We ran scalar-relativistic r2SCAN on a two-atom system of uncharged C and K in free space (lowest electronic state found, classical scattering, repulsive part of the potential, C projectile on a stationary K target, lab-frame energy) (remark: not checked against measurements) and found that its elastic stopping cross section at 131 eV is 96.3 eV Å², its elastic stopping cross section at 392 eV is 159 eV Å², its elastic stopping cross section at 1307 eV is 212 eV Å² and its elastic stopping cross section at 3922 eV is 245 eV Å².

We ran r2SCAN on r2SCAN+rVV10 geometries on one Ne atom in amorphous SiOCN with 11% H (modelled as Si40O40N18C10H14) (at one cell's lowest site, centred 2.57 Å from the nearest atom of the undisturbed glass, closest contact Ne to H 2.57 Å) (remark: not checked against measurements; the glass is a bond-switching model) and found that its incorporation energy E_inc (free-gas reference, negative means bound) is -0.06 eV.

When the oxidative addition reaction [Cu(acac)] + H2 → [CuH2(acac)] in the gas phase (acac: acetylacetonate) is calculated with PW6B95-D3(BJ) on a saddle from the learned potential OrbMol-v2 (remark: not checked against measurements; DFT didn't confirm this saddle), the transition-state electronic energy relative to the separated reactants (triplet path, step 1 of 2) is 242.5 kJ/mol and the transition-state electronic energy relative to the separated reactants (triplet path, step 2 of 2) is 304.3 kJ/mol.

We ran HSE06 on r2SCAN geometries on a Zn atom (neighbours O at 1.92, 1.94, 2.01 and 2.04 Å; nearest metal Ga at 3.24 Å; 2.35 Å from the defect) at an O vacancy (charge +2; the missing O was bonded to 1 In, 1 Ga and 2 Zn; nearest metals Zn at 2.2 Å, Zn at 2.4 Å, In at 2.4 Å, Ga at 3.0 Å and In at 3.6 Å) in InGaZnO4 in the amorphous state (remark: such values missed their lab check; a learned potential made the glass; includes a lasting rearrangement of the glass) and found that its nuclear quadrupole coupling constant C_Q of ⁶⁷Zn is 31.3 MHz and its EFG asymmetry parameter η is 0.29.

When wurtzite AlN with Be on 8.33% of the cation sites and Si on 8.33% of the cation sites (stress-free, one quasi-random Al40Be4Si4N48 cell) is calculated with r²SCAN (remark: the same calculation in HSE06 missed its lab check), the calculated bandgap (counting any defect levels) is 4.52 eV.

We ran transition-state theory on rev-vdW-DF2//r2SCAN+rVV10 on the reaction NH2* → NH* + H* (decomposition of an adsorbed fragment; the group's H moves to a surface N atom that is three or more bonds from its site, and its N atom bonds to a surface Ga atom that is two bonds from its site) at two bonded surface atoms (Ga-NH2 and N-H) on otherwise clean GaN(10-10) surface (surface cell area 1.32 nm²) (remark: r2SCAN+rVV10 missed its lab check on barriers) and found that its log10(k/s⁻¹) from an intermediate at 700 °C is 6.0, its log10(k/s⁻¹) from an intermediate at 900 °C is 7.1 and its log10(k/s⁻¹) from an intermediate at 1100 °C is 8.0.

When a titanium-on-nickel substitution in Al3Ni2 in P-3m1 is calculated with r2SCAN + defect scattering theory (remark: not checked against measurements), the Tr(Δρ0)/(3c) (c → 0) is 50.0 μΩ cm per at.%, the dρ_0,a/dc (c → 0) is 40.5 μΩ cm per at.% and the Δρ0,c per at.% in the dilute limit is 69.1 μΩ cm per at.%.

When the surface reaction CH3CH2OH(ads) + Cl(ads) → CH3CH2O(ads) + HCl(ads) on Mo(110) is calculated with optB88-vdW//rev-vdW-DF2 (remark: the same calculation in rev-vdW-DF2 missed its lab check), the activation energy relative to the separately adsorbed reactants is 1.26 eV.